First-principles data

tetragonal Si2C (disilicon carbide) in #141, (110) surface plane, t_film = 5.7 Å
functional: r²SCAN
remark: doubtful: the reference from which the result counts may be unsound
surface energy: 2.22 J/m2

tetragonal yttrium zinc rhodium germanide YZnRhGe2 in #119, (100) surface plane, t_film = 8.0 Å
functional: HSE12s
remark: doubtful: it includes the strain energy of another functional's geometry
surface energy: 1.42 J/m2

Pd2AgGa in P4/mmm, (110) surface, 6.2 Å film
functional: PET-OMat-S (machine-learned potential)
surface energy: 0.99 J/m2

monoclinic niobium titanium carbide Nb5TiC6 in #12, (010) surface plane, t_film = 9.4 Å
functional: r²SCAN
surface energy: 3.31 J/m2